First-principles data

With BEEF-vdW, we obtain for Zr on the Hf site (Zr_Hf) in Au4MnHf (P4/mmm) (1 of 4 replaced) (remark: doubtful: it includes the strain energy of another functional's geometry) an energy of substitution of -0.06 eV.
With r2SCAN, we obtain for Be on the Pt site (Be_Pt) in L10 PtCo (1 of 16 replaced) an energy of substitution of 0.30 eV.
Calculations on Ni substituting for Si in SrRhCoSi2 (I-4m2) (1 in 10) with rVV10 (remark: doubtful: it includes the strain energy of another functional's geometry) yield an energy of substitution of 1.66 eV.
With PBEsol, we obtain for Ti substituting for Hf in HfIrAl5 (P4/mmm) (1 in 4) an energy of substitution of 0.19 eV.
With WC, we obtain for Sc on the Sr site (Sc_Sr) (13-fold site) in Mg2Sr5Ba5 (C2/m) (1 of 15 replaced) (remark: doubtful: it includes the strain energy of another functional's geometry) an energy of substitution of 0.74 eV.
Calculations on Ru on the Rh site (Ru_Rh) in GaRh2V (P4/mmm) (1 of 16 replaced) with PET-OMAD-S (machine-learned potential) yield an energy of substitution of 0.50 eV.
Calculations on Ca substituting for Ba (next to 3 O) in Ba6IrO2 (C2/m) (1 in 18) with r2SCAN+SOC (remark: doubtful: it includes the strain energy of another functional's geometry) yield an energy of substitution of -0.01 eV.
Calculations on Ga on the Mn site (Ga_Mn) in MnAgSe2 (R3m) (1 of 7 replaced) with HSE06 (remark: not the ground state; doubtful: it includes the strain energy of another functional's geometry) yield an energy of substitution of 0.77 eV.